| compound | symmetry | case | theory | remark | result |
|---|---|---|---|---|---|
| amorphous HfO2 with 6.7 OH per nm² | - | tetrakis(dimethylamido)hafnium adsorbed on a full inhibitor layer of acetic acid (bound by AcOH + OH* → C2H3O2* + H2O; 6.7 per nm²), 1.19 nm² cell, gas at 10 Pa | transition-state theory on ωB97M-V//r²SCAN+rVV10 | not checked against measurements; one patch of a glass that a learned potential made; with estimated vibrations | log10 of the equilibrium site occupancy (fraction of sites) by the intact molecule at 250 °C, neglecting reactions -11.6 |
| SiH<sub>2</sub>Cl<sub>2</sub>/a-Al<sub>2</sub>O<sub>3</sub> with 7.2 surface OH groups per nm² | - | intact molecule, surface coverage 0.90 nm^-2 | rev-vdW-DF2//r²SCAN+rVV10 | not checked against measurements; one small patch, and a learned potential made the glass; the surface is metastable, as it has a lower form; a bond of the surface opens | energy of adsorption, negative when adsorption is favorable -0.94 eV |
| gas-phase dissociation HfCp → Hf + Cp | - | - | PBE0-D3(BJ)//ωB97X-D3(BJ) | not checked against measurements; an atom's spin-orbit lowering may be too small | D_0 4.27 eV |
| SiClN(CH<sub>3</sub>)<sub>2</sub> adsorbed on the Si-terminated CoSi<sub>2</sub>(111) surface | - | - | rev-vdW-DF2 | - | q<sub>ads</sub> (Bader) -0.11 e; Δφ on adsorption at 1.12 nm² per adsorbate -0.82 eV; top harmonic vibrational frequency of the adsorbed species 3030 cm⁻¹ |
| asymmetric CSL boundary of fcc Rh with an O interstitial, Σ75, 52.2°, (3 -4 0)/(2 -11 10) | - | number 116 of 164 candidate sites, most stable first, ranked by a machine-learned force field, solute areal density 0.92 nm⁻² | r²SCAN | not checked against measurements | ΔE<sub>seg</sub> (reference: solute at its most stable site in bulk Rh, negative = favourable) -0.37 eV |
| InGaZnO<sub>4</sub> (indium gallium zinc oxide) | #10 | Sn–Zn defect pair (Sn<sub>In</sub>–Zn<sub>Ga</sub>), Ga and Zn ordered in rows, charge +1, spin 1/2, on the In site with 6 O at a mean 2.19 Å, about Cs symmetry, nucleus: O with 3 Zn at 1.97 to 1.98 Å and 1 Ga at 2.00 Å, 2.61 Å from the atom with the most spin | PBEsol on HSE06 geometries | not a gapped ground state in this method | ¹⁷O isotropic hyperfine coupling constant -4.37 MHz; electron–nuclear dipolar coupling constant T for ¹⁷O (A∥ = A<sub>iso</sub> + 2T) -13.3 MHz; nuclear quadrupole coupling constant of ¹⁷O -1.83 MHz; ∫(ρ↑ − ρ↓) dV over the atom's Voronoi cell 0.081 electrons |
| Si(100)-(2×1), with one H on each dimer atom | - | etch step (*Si)2(*SiH)SiH + CF2(g) → (*Si)2SiH-CF2-*SiH (CF2 inserting into the Si-Si dimer bond), 1.18 nm² cell | HSE06-D3(BJ)//r²SCAN+rVV10 | not checked against measurements | energy of adsorption before the reaction step (negative if bound) -0.15 eV; reaction energy from the separated reactants to the product -2.41 eV |
| Y-doped, O-deficient tetragonal ZrO<sub>2</sub> (P42/nmc) with Y on 6.25% of cation sites and compensating vacancies on 1.56% of O sites | - | epitaxially strained to the (001) plane of the polar phase at 0% biaxial strain, in its own lowest-energy orientation, single Zr<sub>30</sub>Y<sub>2</sub>O<sub>63</sub> SQS | GGA-PBEsol | the same calculation in r2SCAN+rVV10 missed its lab check | ΔE vs. polar Pca21 film 9.6 meV per formula unit |
| thermal ALD of Mo on Mo(110) from MoHCp(CO)3, then HCOOH | - | doses: 10 Pa for 2 s then 100 Pa for 10 s, with 5 s purges | a mean-field microkinetic model on RPBE//rev-vdW-DF2 (worse than guessing on published processes) | this model missed its lab check; the model has no sink for the precursor's carbon, so any that stays limits growth; saturation is unsure, as dense layers rebuild the surface; no growth of Mo, with solid C favoured; that may be false, as this functional puts deposition too far uphill | net Mo growth per cycle at 200 °C 0.00 atoms/nm²; net Mo growth per cycle at 400 °C 0.00 atoms/nm² |
| SiO<sub>2</sub>/Si(001) (biaxial strain: 1.5%, compressive) | - | Si atom (bonded to 2 O at 1.65 Å and 2 Si at 2.31 to 2.37 Å; 0.7 Å into the amorphous SiO2 from the interface) in a stack | r²SCAN ΔSCF on HSE06 geometries | atoms' shifts narrowly missed their lab check; one small model of the interface; the frozen core made Si's shifts 12% too large in test molecules; includes this model's interface dipole | Si 2p XPS peak shift towards higher binding energy from the average position inside the elemental silicon 1.93 eV |
| the reaction CH2OH* → CHOH* + H* on Si-terminated TaSi2(10-12) | - | - | rev-vdW-DF2 | not checked against measurements; the surface itself rearranges | ΔE<sub>r</sub> (each adsorbed species calculated separately) 0.41 eV |
| wurtzite AlN | P63mc | interstitial H next to interstitial H, in its lowest form at each charge | DD-r²SCAN | the pair may not be bound; not checked against measurements | relaxation volume in charge state +2 with the Fermi level at the valence band maximum 8.9 Å^3; relaxation volume in charge state +2 with the Fermi level at the conduction band minimum 22.9 Å^3; change in formation energy per unit tensile biaxial strain in the (001) plane for charge state +2 with the Fermi level at the valence band maximum 21 meV/%; strain derivative of the defect formation energy for uniaxial stress along [100] (tensile strain positive), charge state +2, E<sub>F</sub> at the VBM, minimum over defect orientations -11 meV/%; formation energy change per unit tensile strain under [100] uniaxial stress, highest value over orientations, q = +2, E<sub>F</sub> at the valence band maximum 17 meV/% |
| Si<sub>3</sub>N<sub>4</sub>(0001) (β phase, NH<sub>2</sub>: 6.0 nm⁻², NH: 6.0 nm⁻²) | - | C atom (in a molecule with no bond to the surface; bonded to 3 H and C) of intact adsorbed acetic acid, adsorbate coverage of 0.67 per nm² | HSE06 ΔSCF on r²SCAN+rVV10 geometries | not checked against measurements | C 1s CLS vs. the C site with 3 H and one C as bonded neighbors in gas-phase AcOH -1.89 eV |
| interstitially incorporated Cu in amorphous La<sub>2</sub>O<sub>3</sub> | - | charge q = +1, E<sub>F</sub> − E<sub>VBM</sub> = E<sub>g</sub>/2, mean of the per-cell minimum-energy sites | PBEsol on r²SCAN geometries | not checked against measurements; a learned potential made the glass; the glass settled further in some cells | E<sub>sol</sub> vs. bulk Cu 0.22 eV; E<sub>sol</sub> (ref. free Cu atom) -3.85 eV |
| hydrolytic Si–F bond cleavage by aqueous acid (H<sub>3</sub>O⁺) in the Si(SiH<sub>3</sub>)<sub>3</sub>–F cluster model of halogen-etched Si | - | with 3 extra water molecules treated explicitly, 1 mol L⁻¹ etchant, direct pathway involving no adduct | ωB97M-V/SMD//B3LYP-D4 | this method missed its lab check; no saddle was found, so a constrained structure stands in for it; a structure keeps a stray imaginary mode; probably too high, as the hydronium must stay beside the bond | electronic energy of the transition state relative to the separated reactants (Si-O forms, Si-F breaks and 2 H transfers) 33.6 kJ/mol |
| reactant complex of the gas-phase abstraction WH2Cp2 + Cl → WHCp2 + HCl | - | in the doublet electronic state | ωB97M-V//ωB97X-D3(BJ) | not checked against measurements; strong spin-orbit coupling is left out | 298 K enthalpy referenced to the isolated reactants -159.1 kJ/mol |
| monoclinic zirconium(IV) oxide | - | Ti substituting for Zr (Ti<sub>Zr</sub>), charge +2, spin 1, about C1 symmetry, nucleus: O with 3 Zr at 2.04 to 2.16 Å, 2.78 Å from the atom with the most spin | r²SCAN on HSE06 geometries | a lower, rearranged state exists; in a test radical the isotropic part was over 25% off the all-electron value | ¹⁷O isotropic hyperfine coupling constant -3.63 MHz; electron–nuclear dipolar coupling constant T for ¹⁷O (A∥ = A<sub>iso</sub> + 2T) -3.48 MHz |
| C-type dysprosium sesquioxide | - | Ta at an interstitial site (Ta<sub>i</sub>) | HSE | a lower state may be missing; spin-orbit coupling matters here, and is left out; less sure for a partly filled d or f shell; an unsure finite-size correction; a charge may not be stable; the host's gap may be too narrow; this method missed its lab check | (5+/4+) CTL above the VBM 2.77 eV; (5+/4+) CTL below the CBM 2.70 eV |
| an isolated pair of neutral F and Ta atoms | - | lowest electronic state found, the interaction energy over the bare nuclei's repulsion | scalar-relativistic r²SCAN | not checked against measurements; lacks spin-orbit coupling, which matters here | screening function at r = 1.4 Å -2.42e-05; screening function at r = 1.5 Å -0.000550 |
| C | Fd-3m | in biaxial tension in (111), equal strains in the plane, free along its normal | r²SCAN | - | length of the most stretched C–C bond at 22% biaxial strain 1.851 Å; length of the most stretched C–C bond at 24% biaxial strain 1.880 Å; length of the most stretched C–C bond at 26% biaxial strain 1.909 Å |
| the product complex of the gas-phase ligand exchange TiI4 + Zn(C2H5)2 → Ti(C2H5)I3 + Zn(C2H5)I | - | singlet | ωB97X-D3(BJ) | - | zinc–iodine distance for the bond that the reaction forms 2.65 Å; MBO of the Zn–I bond that forms in the reaction 0.53 |
| homogeneous gas-phase protolytic reaction between Rh(CH<sub>2</sub>CHCH<sub>2</sub>)(CO)<sub>2</sub> and CH<sub>3</sub>OH producing Rh(CH<sub>3</sub>O)(CO)<sub>2</sub> and CH<sub>3</sub>CHCH<sub>2</sub> | - | - | ωB97X-D3(BJ) | - | ΔS<sub>rxn</sub> at 298 K and 1 bar 36.8 J/(mol K); reaction zero-point energy change ΔE<sub>ZPE</sub> -2.5 kJ/mol |
| pristine (100) surface of TiN | - | reaction MoF6 → MoF6* (between the inhibitors) at a full inhibitor layer of butanethiol (bound by BuSH → C4H9S* + ½ H2; 5.6 per nm²), less one molecule per cell,, supercell area 1.78 nm², p<sub>gas</sub> = 10 Pa | transition-state theory on optB88-vdW//r²SCAN+rVV10 | not checked against measurements; from a constrained structure, not a true saddle; the inhibitors move aside, over an unknown barrier; the reference layer relaxed to a lower form; the top may be a constrained point on the way into the layer; with estimated vibrations | log10 k<sub>r</sub> (reverse reaction, k<sub>r</sub> in s⁻¹) at 400 °C -1.4; log10 of the reactive sticking probability at 400 °C 0.0 |
| low-cristobalite SiO<sub>2</sub>(101) (single-silanol coverage: 4.9 nm⁻²) | - | band of the Hf-N stretch of N bonded to two C and Hf (mixed with the rock of CH3 bonded to N; the 2nd highest in wavenumber of 3 such; one mode per cell) at the reacting site after the step O-H* + Hf(NEtMe)4 → O-Hf(NEtMe)3* + HNEtMe, supercell cross-section 1.6 nm² | r²SCAN+rVV10 | such values missed their lab check in r2SCAN+rVV10; the product may have lower forms | ω<sub>harm</sub> 519 cm⁻¹; vibrational wavenumber in the harmonic approximation with hydrogen exchanged for deuterium 466 cm⁻¹ |